| Formula | Space group | Method | Result |
|---|---|---|---|
| Br2 Eu1 | Pnnm | r2SCAN | free path beyond which half of the heat is carried at 300 K by the Boltzmann equation in r2SCAN 4.5 nm; share of the heat-carrying phonons' scattering that is by four-phonon collisions at 300 K by the Boltzmann equation in r2SCAN 26.0 % |
| chlormanganokalite (K4MnCl6) | - | r2SCAN | free path beyond which half of the heat is carried at 300 K by the Boltzmann equation in r2SCAN 6.1 nm; share of the heat-carrying phonons' scattering that is by four-phonon collisions at 300 K by the Boltzmann equation in r2SCAN 14.0 % |
| Cu2 Fe1 I4 | I-42m | r2SCAN+rVV10 | free path beyond which half of the heat is carried at 300 K by the Boltzmann equation in r2SCAN 42.8 nm; share of the heat-carrying phonons' scattering that is by four-phonon collisions at 300 K by the Boltzmann equation in r2SCAN 24.1 % |
| Al12 Ca1 O19 | P63mc | r2SCAN | free path beyond which half of the heat is carried at 300 K by the Boltzmann equation in r2SCAN 3.1 nm; share of the heat-carrying phonons' scattering that is by four-phonon collisions at 300 K by the Boltzmann equation in r2SCAN 10.5 % |
| O3 Sn1 Zr1 | R-3 | r2SCAN+rVV10 | free path beyond which half of the heat is carried at 300 K by the Boltzmann equation in r2SCAN 117.5 nm; mean lattice thermal conductivity with one isotope of each element at 300 K by the Boltzmann equation in r2SCAN 11.15 W/(m K); share of the heat-carrying phonons' scattering that is by four-phonon collisions at 300 K by the Boltzmann equation in r2SCAN 5.3 %; rise in the lattice thermal conductivity in r2SCAN with dispersion forces at 300 K with one isotope of each element 1.6 % |
| Ga1 Pr3 Se2 | Immm | r2SCAN | free path beyond which half of the heat is carried at 300 K by the Boltzmann equation in r2SCAN 48.6 nm; share of the heat-carrying phonons' scattering that is by four-phonon collisions at 300 K by the Boltzmann equation in r2SCAN 9.5 % |
| pyrochlore Mn2In2O7 | - | r2SCAN | free path beyond which half of the heat is carried at 300 K by the Boltzmann equation in r2SCAN 15.4 nm; share of the heat-carrying phonons' scattering that is by four-phonon collisions at 300 K by the Boltzmann equation in r2SCAN 19.5 % |
| double perovskite LiPr2OsO6 | - | r2SCAN | free path beyond which half of the heat is carried at 300 K by the Boltzmann equation in r2SCAN 36.7 nm; share of the heat-carrying phonons' scattering that is by four-phonon collisions at 300 K by the Boltzmann equation in r2SCAN 6.6 % |